With SevenNet-l3i5 (machine-learned potential), we obtain for a neutral V_Cr center in C15 Cr2Zr (supercell of 24 atoms, under chromium-rich conditions) an E_f of 2.0 eV.
Calculations on a Bi_Mn center in G-phase Al12Mn (site fraction 1/4) with LDA yield a density of states N(E) averaged over approximately E_F ± 0.4 eV of 0.384 states/eV per atom.
Calculations on ordered BeSi0.25Ge0.75P0.5Sb0.5As (space group P1) with SOGGA11 (remark: doubtful: it includes the strain energy of another functional's geometry) yield a ΔE_f of -0.1 eV/atom.
With HSE06, we obtain for In2Ni6C (space group Fm-3m) a density of states N(E) averaged over approximately E_F ± 0.4 eV of 0.370 states/eV per atom.
With r²SCAN, we obtain for a Ge_Ga center (site 2 of 4) in Al2Ga4P3Sb3 (space group P3m1) (site fraction 1/12) a unit-cell parameter a of 4.120 angstrom, a unit cell dimension c of 20.14 angstrom, an avg. dopant–NN distance (4 neighbors) of 2.561 angstrom and a relative change in mean atomic volume of 0.527 %.
Calculations on Sr5CaO6 (space group C2/m) with HSE06 yield a minimum atomic pair distance r_min of 2.479 angstrom.
With LDA, we obtain for the (110) surface of BaSrSi (space group F-43m) (10.9 Å film) a γ_surf of 0.7 J m-2.
With HSE06, we obtain for a Ge_Nb center in Au2Nb (space group P6/mmm) (site fraction 1/9) (remark: doubtful) a substitution energy of 1.6 eV.
Calculations on Cr3WHf2 (space group R-3m) with LDA yield a density of states N(E) averaged over approximately E_F ± 0.4 eV of 0.718 states/eV per atom.
Calculations on a (110)-oriented surface of SnAuCa4N2 (space group Amm2) (4.3 Å thin film) with v2-sregTM yield a work function of 3.2 eV.
With r²SCAN, we obtain for a (11-20)-oriented surface of CuAuV4C2 (space group P-6m2) (5.8 Å thin film) a mean NN distance of 2.110 angstrom, a separation of the film's two opposite outermost atomic planes of 4.484 angstrom and a minimum atomic pair distance r_min of 1.917 angstrom.
With vdW-DF2, we obtain for a neutral Zr_i center in InZr4N (space group P2/m) (24 atoms per supercell, pure elements as reference) (remark: doubtful: it includes the strain energy of another functional's geometry) an E_f of 6.3 eV.
Calculations on a (11-20)-oriented surface of Ti4GeC2Bi (space group P-6m2) (4.7 Å thin film) with HSE06 yield a density of states N(E) averaged over approximately E_F ± 0.2 eV of 0.260 states/eV per atom.
Calculations on a neutral F_i center in ordered CdS0.25Se0.75 (space group Pmm2) (32 atoms per supercell, pure elements as reference) with SOGGA (remark: doubtful: it includes the strain energy of another functional's geometry) yield an E_f of -1.7 eV.
Calculations on a (100)-oriented surface of CuKFCl2 (space group I4/mcm) (3.5 Å thin film) with HSE06 (remark: doubtful: it includes the strain energy of another functional's geometry) yield a γ_surf of 0.1 J m-2.
With r²SCAN, we obtain for Ca2LiNSe (space group C2/m) a mean atomic volume of 19 Å³ per atom.